r²SCAN gives rhombohedral CaHf₂MgN₄ [R3̄m, #166] a formation enthalpy of -1.7 eV atom⁻¹.

GGA-PBEsol gives rhombohedral TiMoC<sub>2</sub> [R-3m, no. 166] a bulk modulus B of 321 GPa.

r²SCAN predicts that monoclinic Rb<sub>17</sub>Sc<sub>3</sub>In<sub>16</sub>Hf<sub>2</sub>O<sub>40</sub> [Pm, no. 6] has a volume of 16 Å³ per atom.

GGA-PBEsol predicts that the (010) surface plane of MoPt2-type WPt<sub>2</sub> has a WF of 5.6 eV.

r²SCAN+rVV10 gives monoclinic CsIn<sub>2</sub>GaTh<sub>3</sub>Te<sub>3</sub> [Cm, no. 8] a bulk modulus B of 37 GPa.

B3LYP predicts that PtAu18Al18S35 [P3m1] has a calculated energy gap including spin-orbit interaction of 3.01 eV, a ρ of 6.03 g cm⁻³ and an energy above the convex hull of competing phases of 60 meV/atom.

r²SCAN gives Cu3VO4 [C2/c] an ε<sub>∞</sub> (polaron model input) of 9.75, a static relative permittivity ε<sub>s</sub> entering the polaron model of 14.9 and a mean LO-phonon energy E<sub>LO</sub> of 36 meV.

DD-RSH-CAM with spin-orbit coupling gives monoclinic Rb<sub>2</sub>Ge<sub>2</sub>S<sub>5</sub> [C2/c, no. 15] a calculated bandgap difference (lowest direct − fundamental, DD-RSH-CAM) of 0.01 eV.

r²SCAN gives Ta2AlC [R-3m] a formation enthalpy of -0.5 eV atom⁻¹.

vdW-DF-cx gives trigonal K<sub>2</sub>Na<sub>4</sub>Sr<sub>12</sub>O<sub>15</sub> [P-3m1, no. 164] a formation enthalpy of -2.4 eV atom⁻¹.

HSE06 with spin-orbit coupling where it matters, at 300 K predicts that tetragonal Mg<sub>3</sub>ZnO<sub>4</sub> [I4/mmm, no. 139] (carriers: holes) has a HSE06 hole DOS mass of 3.12 m0.

r²SCAN gives ScZr2Ti2N4 [C2/m] a bulk modulus B of 218 GPa.

r²SCAN gives NaHf3Zr6Al6C12Bi2 [P-3m1] an average surface energy γ<sub>avg</sub> of the Wulff particle of 0.65 J/m^2, a surface area fraction of the dominant form on the equilibrium crystal shape of 76 %, a flatness of the equilibrium crystal shape of 6.22, an elongation ratio of the Wulff shape of 1 and a formation energy E<sub>f</sub> of 5 nm NPs of -0.573 eV atom⁻¹.

GGA-PBEsol predicts that orthorhombic Cs<sub>3</sub>VTe<sub>4</sub> [Pnma, no. 62] has a ρ of 4.64 g cm⁻³ and an energy above the convex hull of competing phases of -19 meV/atom.

r²SCAN predicts that Ti28Au12Si2C21 [P-3] has a magnetic moment per atom of 0.0 μB per atom.

r²SCAN+rVV10 predicts that monoclinic Li<sub>8</sub>NiMn<sub>3</sub>O<sub>12</sub> [P2, no. 3] has a bulk modulus B of 132 GPa.

r²SCAN gives triclinic Y<sub>3</sub>HfSn<sub>8</sub> [P-1, no. 2] a volume of 25 Å³ per atom.

r²SCAN predicts that tetragonal Ti<sub>2</sub>Ga<sub>2</sub>Al<sub>5</sub> [I4/mmm, no. 139] has a formation enthalpy of -0.4 eV atom⁻¹.

r²SCAN predicts that Ir2Cu3 [R-3m] has a ρ of 14.84 g cm⁻³, an energy above the convex hull of competing phases of 52 meV/atom, an energy of cohesion of 5.13 eV atom⁻¹ and a total DOS at the Fermi energy of 0.61 per eV per atom.

r²SCAN+rVV10 predicts that the (01-12) surface plane of rhombohedral LiAgF<sub>6</sub> [R-3, no. 148] (atoms: as cut) has an ionization potential (semilocal DFT) of 10.21 eV and a CBM depth below vacuum (semi-local functional) of 8.43 eV.

r²SCAN predicts that monoclinic Cu<sub>2</sub>MgTiO<sub>4</sub> [P2/c, no. 13] has a ρ of 4.83 g cm⁻³, an energy above the convex hull of competing phases of 16 meV/atom and an energy of cohesion of 5.40 eV atom⁻¹.

r²SCAN gives CoNi2Pt7 [P2/m] a ρ of 18.01 g cm⁻³, an energy above the convex hull of competing phases of 35 meV/atom, an energy of cohesion of 5.47 eV atom⁻¹ and a total DOS at the Fermi energy of 0.83 per eV per atom.

HSE predicts that orthorhombic KB<sub>3</sub>CN<sub>2</sub> [Amm2, no. 38] has a calculated energy band gap of 1.4 eV.

r²SCAN predicts that the (0001) surface plane of hexagonal Zr<sub>5</sub>Cd<sub>4</sub>PbB<sub>8</sub> [P-6m2, no. 187] has a surface energy σ of 0.1 J/m^2.